Calculated properties

formula	system	theory	isotropic ¹³C hyperfine coupling a [MHz]	axial ¹³C hyperfine coupling b (A∥ = a + 2b) [MHz]	net spin on the atom (in its Voronoi cell) [electrons]	net s spin on the atom (in its PAW sphere) [electrons]	net p spin on the atom (in its PAW sphere) [electrons]
4H-silicon carbide	carbon-phosphorus pair (C_i–P_Si), 4H polytype, charge 0, spin 1/2, on the hexagonal site of Si, about Cs symmetry, nucleus: C with 1 C at 1.40 Å, 1 P at 1.67 Å and 2 Si at 1.99 to 2.21 Å, part of the defect and with the most spin	HSE06	37.5	44.8	0.480	0.013	0.244